Compound; Space group; Case; Functional; Remark; Result
PtSn₃S₇Te; R3m, No. 160; -; GW (G0W0 from r2SCAN); -; calculated minimum direct energy gap 1.138 eV
CdSrCs₂Cl₆; Fm3̄m, No. 225; +1.6% biaxial strain in the (110) plane; DD-PBE0; -; calculated minimum direct energy gap 7.349 eV
CdSrBaB₂O₆; Cm, No. 8; -; G0W0+BSE; -; n at 589 nm including e–h interaction 1.851
HgPb₄Se₂Te₃; R3m, No. 160; -; HSE; without LO-TO splitting; top zone-centre optical mode 139 cm^-1
Cd₄BeMgSe₂Te₄; C2, No. 5; +2% uniaxial strain along [010]; PBE0; -; calculated minimum direct energy gap 2.321 eV
SrRaBr₄; R3̄m, No. 166; +3% biaxial strain in the (0001) plane, other dimensions held; PET-MAD-S 1.6+D3(BJ) (machine-learned potential); -; "E(ε) − E(0) 11.84 meV per atom; direction-averaged in-plane stress σip (positive for tension) 1.618 GPa"
D019 Ir₃Mo; -; +2.4% biaxial strain in the (11-20) plane, other dimensions held; GGA-PBEsol; -; "density of states within about 0.2 eV of the Fermi energy 0.633 states/eV per atom; E(ε) − E(0) 43.05 meV per atom; direction-averaged in-plane stress σip (positive for tension) 19.01 GPa"
LiNi7; Fm-3m; -; r²SCAN; -; magnetization M 0.54 μB per atom
Cs2SeCl4Br2; I4/mmm; -1.5% biaxial strain in the (001) plane; r²SCAN; -; "wavenumber of the lowest-lying optical phonon at the Brillouin zone centre (negative if imaginary) 41.04 cm^-1; average ε∞ 3.510; orientationally averaged refractive index in the long-wavelength limit 1.874; birefringence Δn (ne − no) 0.106"
PdNiCuSn; I-4m2; -; GGA-PBEsol; -; intrinsic resistivity at 300 K 6.9 μΩ·cm
Y₂SrSe₄; Fd3̄m, No. 227; -; HSE; -; calculated minimum direct energy gap 3.193 eV
WMnF₆; R3̄, No. 148; -; rev-vdW-DF2; -; magnetization M 0.38 μB per atom